Electron transport in BeCN2 (I-4m2) was studied in HSE06+SOC, where its thermoelectric power (TEP) at 900 K with doping of 1e+18 per cubic centimetre equals -714 μV K⁻¹, its thermoelectric power (TEP) at 900 K with doping of 1e+19 per cubic centimetre equals -516 μV K⁻¹, its thermoelectric power (TEP) at 900 K with doping of 1e+20 per cubic centimetre equals -321 μV K⁻¹ and its thermoelectric power (TEP) at 900 K with doping of 1e+21 per cubic centimetre equals -158 μV K⁻¹.

Electron transport in tantalum(V) oxide (Ta2O5) (Pbam) was studied in HSE06+SOC, where its thermoelectric power (TEP) at 900 K with doping of 1e+18 per cubic centimetre equals -679 μV K⁻¹, its thermoelectric power (TEP) at 900 K with doping of 1e+19 per cubic centimetre equals -481 μV K⁻¹, its thermoelectric power (TEP) at 900 K with doping of 1e+20 per cubic centimetre equals -288 μV K⁻¹ and its thermoelectric power (TEP) at 900 K with doping of 1e+21 per cubic centimetre equals -125 μV K⁻¹.